DFT results

* rhombohedral LiAgBi2O6 (space group R3): PBEsol+D3(BJ) (remark: doubtful: it includes the strain energy of another functional's geometry) alloy formation enthalpy from the R-3 parent compounds AgBiO3 and LiBiO3 9.057 meV/atom